When unstrained InP (zinc blende, F-43m) is measured, the band gap is 1.34 eV (300 K). At the r²SCAN+SOC level, zinc-blende indium phosphide (No. 216) (strained +2.4% in shear between [110] and [001]) shows a calculated lowest direct band-gap energy E_dir of 0.932 eV.